Calculations on a Hf atom (bonded to 6 O at 1.94 to 2.20 Å; 2.8 Å from the defect's centre; 3.1 Å into the amorphous HfO2 from the SiO2/HfO2 interface nearest the channel's lower face) at interstitial H (charge +1; 1.0 Å into the amorphous HfO2 from the SiO2/HfO2 interface nearest the channel's lower face) in a stack of HfO₂ on Si(110) with an interfacial SiO₂ layer with r²SCAN ΔSCF on HSE06 geometries (remark: atoms' shifts narrowly missed their lab check; one small model of the interface; a final state kept from drawing electrons into an empty level; the frozen core made Hf's shifts 21% too large in test molecules) yield a Hf 4f chemical shift from the average binding energy in the bulk-like region of the amorphous HfO₂ in the absence of the defect of 0.57 eV.
Calculations on a palladium dopant on a hafnium site (Pd(Hf)) in monoclinic hafnium(IV) oxide (charge -2, atom: Hf with 7 O at 1.95 to 2.28 Å, 4.0 Å from the defect) with PBEsol ΔSCF on r²SCAN geometries (remark: such values missed their lab check, which had only other elements; the frozen core may make Hf's shifts 10 to 20% too large) yield a Hf 4f core-level binding energy shift from the defect-free crystal of -0.72 eV.
With PBEsol ΔSCF on r²SCAN geometries, we obtain for Ga on Hf's site next to N on O's site in HfZrO4 (Pc) (polar orthorhombic phase, Hf and Zr in alternate (001) planes, charge -2, on the O site with 2 Hf at 2.12 to 2.24 Å and 2 Zr at 2.15 to 2.26 Å, atom: Hf with 6 O at 2.04 to 2.30 Å and 1 N at 2.19 Å, 2.2 Å from the defect) (remark: such values missed their lab check, which had only other elements; the frozen core may make Hf's shifts 10 to 20% too large) a Hf 4f core-level binding energy shift from the defect-free crystal of -0.69 eV.
With LAK ΔSCF on r²SCAN geometries, we obtain for a Hf atom (bonded to 7 O at 2.04 to 2.35 Å; 2.8 Å from the defect's centre; 3.5 Å into the amorphous HfO2 from the electrode's outer plane) at H on O's site (2.6 Å into the amorphous HfO2 from the electrode's outer plane) in a stack of amorphous HfO₂ sandwiched between TiN(001) electrodes with 5.2 additional O atoms/nm² (remark: atoms' shifts narrowly missed their lab check; one small model of the interface; the stack has a lower, rebuilt form; atoms move off their sites; a final state screened by an electron from the metal, up to 1 eV under the poorly screened one; the frozen core made Hf's shifts 21% too large in test molecules) a Hf 4f core-level shift (CLS) referenced to the same atom in the defect-free cell of -0.10 eV.
Calculations on a Hf atom (bonded to 7 O at 2.06 to 2.23 Å; 5.6 Å into the amorphous HfO2 from the interface) in a stack of HfO2 on Ge(001) with PBEsol ΔSCF on HSE06 geometries (remark: atoms' shifts narrowly missed their lab check; one small model of the interface; the frozen core made Hf's shifts 21% too large in test molecules) yield a core-level shift (CLS) of Hf 4f from its mean binding energy at interior sites of the amorphous HfO₂ of 0.03 eV, a Hf 4f binding energy shift without final-state screening, measured from the average line inside the amorphous HfO₂ of 0.05 eV and a final-state contribution to the Hf 4f core-level shift relative to the mean line inside the amorphous HfO₂ of -0.02 eV.
With HSE06 ΔSCF, we obtain for a Hf atom (bonded to 6 O at 1.97 to 2.30 Å; 2.1 Å from the defect's centre; 4.0 Å into the orthorhombic Hf0.5Zr0.5O2 from the interface) at an O vacancy (charge 0; 5.7 Å into the orthorhombic Hf0.5Zr0.5O2 from the interface) in a stack of orthorhombic Hf₀.₅Zr₀.₅O₂(100) film on an amorphous SiO₂ substrate (remark: atoms' shifts narrowly missed their lab check; one small model of the interface; the alloy is an ordered stand-in; the frozen core made Hf's shifts 21% too large in test molecules) a Hf 4f core-level shift (CLS) referenced to the same atom in the defect-free cell of -0.60 eV.
Calculations on a Hf atom (bonded to 6 O at 2.01 to 2.14 Å; 1.6 Å into the orthorhombic HfO2 from the interface) in a stack of orthorhombic HfO2(100) on amorphous Al2O3 with HSE06 ΔSCF (remark: atoms' shifts narrowly missed their lab check; one small model of the interface; the frozen core made Hf's shifts 21% too large in test molecules) yield a ΔBE(Hf 4f) vs. the o-HfO₂ interior mean of -0.30 eV.
Calculations on a Hf atom (bonded to 8 O at 2.00 to 2.73 Å; 2.8 Å from the defect's centre; 2.9 Å into the amorphous HfO2 from the interface) at interstitial H (charge +1; 2.2 Å into the amorphous HfO2 from the interface) in a stack of HfO₂ on (001)-oriented Si with HSE06 ΔSCF (remark: atoms' shifts narrowly missed their lab check; one small model of the interface; the frozen core made Hf's shifts 21% too large in test molecules) yield a Hf 4f core-level shift (CLS) referenced to the same atom in the defect-free cell of 0.57 eV.